Calculated properties

formula  space group  theory  V/N [Å3/atom]
Se2SiSr4  I-42d  DFT (r2SCAN)  31.1
AsNbS5  P-1  r2SCAN+rVV10  23.0
BCo7H9Sm5  P4/nmm  revTPSS  11.9
Al4Bi7CoO18  P1  r2SCAN+rVV10  12.9
Ca4O2Si  P4mm  DFT (r2SCAN)  19.1
C2GaNb4  Cmcm  DFT (r2SCAN)  13.9
TaMoO  P21  DFT (r2SCAN)  13.9
B2Ir3Pa  P6/mmm  DFT (r2SCAN)  13.6